formula	system	functional	remark	equilibrium defect charge at E_F − E_V = 0, referenced to the 4H-SiC valence band [e]	thermodynamically stable charge state with the Fermi level at the 4H-SiC CBM [e]
V_O near the SiO₂/4H-SiC interface, polar (0001) and (000-1) faces	2.6 Å into the amorphous SiO2 from interface 1, the Si face, (0001), of 4H-SiC against SiO2, at a site bonded to 2 Si	HISS	one site in one model; shallow levels aren't counted	2	0.00
O-vacancy defect near the Al₂O₃–4H-SiC(0001) interface	0.8 Å into the amorphous Al2O3 from interface 1, the Si face, (0001), of 4H-SiC against Al2O3, at a site bonded to 1 Al + 1 Si	HISS	one site in one model; shallow levels aren't counted; includes a wider rearrangement of the stack; a lower structure may be missing	2	0.00